Computed values

non-crystalline Ga-Zn oxide of metal composition Ga:Zn = 2:1, Zn atom (bonded to 5 O at 1.97 to 2.23 Å), pristine structure from quench run 3 by r2SCAN (remark: such values missed their lab check; a learned potential made the glass) -> ⁶⁷Zn quadrupole coupling constant (C_Q) -12.7 MHz, asymmetry η_Q of the quadrupole coupling tensor 0.23
Ta4N5 (space group I4/m), O_i defect, O absorbed from O2 gas into its preferred site, coordinated to 3 Ta and 4 N by r2SCAN+rVV10 on rescaled r2SCAN geometries (remark: not checked against measurements) -> solution energy without ZPE correction 0.48 eV, E_sol incl. r2SCAN ZPE 0.55 eV
amorphous Ga-Zn oxide (Ga:Zn = 1:1), O atom (bonded to 1 Ga and 2 Zn; 3.36 Å from the defect) at interstitial H (charge -1; as H on metal; nearest metals Zn at 1.6 Å, Zn at 2.0 Å, Zn at 3.2 Å, Ga at 3.2 Å and Zn at 3.5 Å) by r2SCAN (remark: not checked against measurements; a learned potential made the glass; usually not the lowest form at this charge; without the cell's charged background, about 0.2 eV higher per unit of positive charge; with the core hole its sign may differ) -> initial-state O 1s core-level binding energy shift relative to the O average in the defect-free film -0.32 eV, ΔE_B(O 1s, initial state) with respect to the same site in the defect-free cell 0.07 eV
GaAs(110) (bare), band of the symmetric Si-C stretch of CH3 bonded to Si (one mode per cell) at the reacting site after the step SiMe3(NMe2) → SiMe3* + NMe2*, computational cell 1.4 nm² in area by PBEsol (remark: the product may have lower forms) -> average interatomic distance in the bonds that stretch 1.870 Å
thermal Co(iPr-amd)2/H2O ALD process for Co on Co(0001), doses: 10 Pa for 2 s then 100 Pa for 10 s, with 5 s purges, iPr-amd: N,N'-diisopropylacetamidinate by a mean-field microkinetic model on rev-vdW-DF2 (worse than guessing on published processes) (remark: this model missed its lab check; may miss an oxide, with no Hubbard U; the precursor already loosens a ligand as it lands; the model has no sink for the precursor's carbon, so any that stays limits growth; no sign that the precursor is stable; saturation is unsure, as dense layers rebuild the surface; rests on which adsorbates are assumed to crowd each other; the precursor may go on decomposing, so the real window may end far lower; the film may be impure) -> upper edge of the ALD window within the scanned range of 50 to 400 °C 400 °C
amorphous In-Ga-Zn-O (In:Ga:Zn = 1:4:1), metal with a share of the trapped electrons at an O vacancy (charge 0) by r2SCAN ΔSCF (remark: not checked against measurements; a learned potential made the glass; some sites include a lasting rearrangement of the glass) -> mean Zn 2p core-level binding-energy shift over 4 Zn sites (relative to the Zn mean in the defect-free film) 0.18 eV, Zn 2p binding energy minus its mean value in the defect-free film (minimum over 4 Zn sites) -0.35 eV, Zn 2p core-level binding energy shift relative to the Zn average in the defect-free film (maximum over 4 sites where the atom is Zn) 0.50 eV, intersite spread in the chemical shift of the Zn 2p photoelectron binding energy (1σ, restricted to the 4 sites where that atom is Zn) 0.40 eV
α-cristobalite SiO2(101) with 4.9 F per nm², C atom (in C9H17N2Zr; bonded to H, 2 C and Zr; one of 5 alike) of reacted ZrCp(NMe2)3 (split into C9H17FN2Zr (with F from the slab, with no bond to the surface) and C2H6N (on Si)), coverage 0.61 per nm² by HSE06 ΔSCF on r2SCAN+rVV10 geometries (remark: not checked against measurements; other products may be lower) -> ΔBE(C 1s) vs. gas-phase ZrCp(NMe2)3 C bonded to H, 2 C and Zr 0.44 eV
the first transition state in the aqueous cleavage of the Si-H bond of Si(SiH3)3-H (a cluster model of silicon) by OH⁻, 2 further explicit waters, etchant at 1 mol/L, associative path; at this point: Si-O forms by ωB97M-V/SMD//B3LYP-D4 -> Si-H Wiberg bond order (bond to the leaving group) 0.81, partial charge on the central Si from IAO population analysis 0.14 e, intrinsic atomic orbital (IAO) charge of the departing hydrogen -0.24 e, Wiberg index for the partially formed Si-O bond 0.18
ScF3(100) at its fivefold site, reaction Sc* + 3 F* + 2 Zn(C2H5)2(g) → Sc vacancy + ScF(C2H5)2(g) + 2 ZnF(C2H5)(g) at a top Sc atom (originally bonded to 5 F), 1.62 nm² cell by rev-vdW-DF2//r2SCAN+rVV10 (remark: r2SCAN+rVV10 missed its lab check on which materials etch; includes a rearrangement of the surface; the vacancy's form may be peculiar to r2SCAN+rVV10) -> ΔE_rxn per atom removed (overall reaction) 7.68 eV
bare monoclinic HfO2(001), surface Hf atom (bonded to 4 O and 2 H, and to Si of the adsorbate; 0.8 Å below the adsorbate-free surface's top heavy atom) beside intact adsorbed Si2H6, coverage 0.95 per nm² by r2SCAN on r2SCAN+rVV10 geometries (remark: the surface is metastable, as it has a lower form; at best metastable, as a reacted form is lower; a bond of the surface opens) -> ground-state Bader charge of Hf 2.45 e, Q_Bader of Hf (final state, incl. core-hole charge) 2.53 e
reactant complex of the gas-phase oxidative addition Ru(chd)(CO)2 + PH3 → RuH(PH2)(chd)(CO)2, singlet; chd: 1,3-cyclohexadiene by ωB97M-V//ωB97X-D3(BJ) (remark: not checked against measurements) -> enthalpy change from the free reactants at 298 K -148.8 kJ mol⁻¹
single Fe adatom on the Ir(111) surface by transition-state theory on RPBE with r2SCAN+rVV10's prefactor (remark: the same calculation in r2SCAN+rVV10 missed its lab check on barriers) -> k_hop per path along the easiest direction (T = 25 °C) 3.1e+08 s⁻¹, k_hop per path along the easiest direction (T = 100 °C) 2e+09 s⁻¹, k_hop per path along the easiest direction (T = 250 °C) 1.6e+10 s⁻¹, k_hop per path along the easiest direction (T = 400 °C) 5.1e+10 s⁻¹